Calculated properties

Ir$_2$Si(0 0 1) surface [Pnma, No. 62], outermost layer Ir, subsurface Si
functional: r²SCAN
work function: 5.05 eV

Ba2As [I4/mmm], (101) surface, ending in half a plane of Ba over As
functional: r2SCAN+rVV10
work function: 2.12 eV

Sr$_3$TiRuO$_7$(1 0 1) surface [I4mm, No. 107], outermost layer a half-occupied layer of Sr, subsurface O, Sr, O and TiO
functional: r²SCAN
work function: 2.41 eV

Sr4Ru3O10 [Cmce], (100) surface, ending in O over Sr
functional: r²SCAN
work function: 2.00 eV

Y$_2$Ni$_2$Ga(1 0 1) surface [Immm, No. 71], outermost layer Y, subsurface 2 Ni
functional: r²SCAN
work function: 2.57 eV

CuSi$_{64}$(11$\bar{2}$0) surface [R$\bar{3}$m, No. 166], outermost layer CuSi$_{16}$, subsurface 16 Si
functional: r²SCAN
work function: 4.82 eV

Sr$_2$CaSn$_5$(0 0 1) surface [Cmcm, No. 63], outermost layer CaSn$_3$, subsurface Sn
functional: r²SCAN
work function: 3.93 eV

FeGa(10$\bar{1}$1) surface [R$\bar{3}$m, No. 166], outermost layer Fe, subsurface 2 Ga
functional: r²SCAN
work function: 4.43 eV

C14 NbMn$_2$(10$\bar{1}$1) surface, outermost layer NbMn, subsurface Mn
functional: r²SCAN
work function: 4.14 eV

LaMg$_2$(10$\bar{1}$0) surface [P6$_3$/mmc, No. 194], outermost layer La$_2$Mg, subsurface 2 Mg
functional: r²SCAN
work function: 3.09 eV

half-Heusler NbCoSb(1 0 0) surface, outermost layer Co, subsurface NbSb
functional: r²SCAN
work function: 4.08 eV

omega-Zr(0001) surface [P6/mmm, No. 191], outermost layer a half-occupied layer of Zr, subsurface 2 Zr
functional: r²SCAN
work function: 3.44 eV
experiment: Zr (P63/mmc): work function = 4.13 eV (compact iodide-process wire after prolonged annealing, thermionic emission)

Ba3Ga4Si2 [C2/m], (20-1) surface, ending in Ba over Ga
functional: r²SCAN
work function: 2.46 eV

Ba$_2$Bi(1 0 1) surface [I4/mmm, No. 139], outermost layer Ba, subsurface Bi
functional: r2SCAN+rVV10
work function: 2.23 eV

Ta$_4$VMn$_5$(1 1 0) surface [P4/mmm, No. 123], outermost layer Ta$_4$VMn$_5$, subsurface Ta$_4$VMn$_5$
functional: r²SCAN
work function: 4.71 eV

ErPtAl [Pnma], (100) surface, ending in Er over Al
functional: r²SCAN
work function: 2.88 eV

half-Heusler DyNiBi(1 0 0) surface, outermost layer a half-occupied layer of Ni, subsurface DyBi
functional: r²SCAN
work function: 3.40 eV

La4AsSe3 [I4/mmm], (001) surface, ending in La2Se2 over La2AsSe
functional: r2SCAN+rVV10
work function: 2.37 eV

TiV$_7$O$_{12}$(0 0 1) surface [P1, No. 1], outermost layer 2 O, subsurface 2 V
functional: r²SCAN
work function: 3.90 eV

Sc$_2$MgZr(0 0 1) surface [P4/mmm, No. 123], outermost layer Mg, subsurface Sc
functional: r²SCAN
work function: 3.09 eV

Ru2CrGe [Fm-3m], (111) surface, ending in Ge over Ru
functional: r²SCAN
work function: 5.02 eV

MnIr$_6$Al$_5$(0 0 1) surface [Cmmm, No. 65], outermost layer MnAl$_2$, subsurface 3 Ir
functional: r²SCAN
work function: 3.84 eV

Ti$_6$Al$_2$N(10$\bar{1}$1) surface [P$\bar{3}$m1, No. 164], outermost layer a half-occupied layer of Ti, subsurface 2 Ti
functional: r²SCAN
work function: 3.68 eV

MgMnV(PO4)2F2 [P-1], (01-1) surface, ending in O over F
functional: r²SCAN
work function: 7.36 eV

La$_6$SiP$_2$Se$_3$(0 0 1) surface [C2/m, No. 12], outermost layer P, subsurface La, Se, La and P
functional: r2SCAN+rVV10
work function: 4.20 eV

Ca$_4$Mg$_3$Ag(1 0 4) surface [P4/mmm, No. 123], outermost layer Ca$_4$Mg$_3$Ag, subsurface Ca$_4$Mg$_3$Ag
functional: r²SCAN
work function: 3.16 eV

Zr$_6$Rh$_7$Al$_{16}$(1 0 0) surface [Fm$\bar{3}$m, No. 225], outermost layer 4 Al, subsurface Zr$_4$Rh$_3$
functional: r²SCAN
work function: 4.05 eV

TaV$_4$W(1 0 0) surface [F$\bar{4}$3m, No. 216], outermost layer a half-occupied layer of Ta, subsurface 2 V
functional: r²SCAN
work function: 3.92 eV

LaMg$_{11}$Ag(0 0 1) surface [C2/m, No. 12], outermost layer LaMg$_2$, subsurface 2 Mg
functional: r²SCAN
work function: 3.30 eV

W$_3$Mo(0 1 0) surface [P2/m, No. 10], outermost layer WMo, subsurface 2 W
functional: r²SCAN
work function: 4.69 eV

Er2Ni2In [Cmmm], (010) surface, ending in In over Er
functional: r²SCAN
work function: 4.15 eV

Nb7Ni6 [R-3m], (01-12) surface, ending in NbNi2 over Nb
functional: r²SCAN
work function: 4.34 eV